First-principles data

Sc₂V₂PtCu (space group P4/mmm) by vdW-DF-cx -> mean density of states in a window of roughly ±0.2 eV centred on E_F 0.940 states/eV per atom
ordered Mo₀.₅W₀.₅O₃ (space group P4mm), +0.75% (001) biaxial strain by WC -> calculated E_g 0.2 eV
ZnTiCO (space group R3m) by DFT (PBE) -> average volume per atom 13 Å^3/atom
Bi2S3, sheet, +1.2% biaxial strain in its plane by SevenNet-0 (machine-learned potential) (remark: without LO-TO splitting) -> maximum zone-center phonon frequency (no LO-TO splitting) 239 cm-1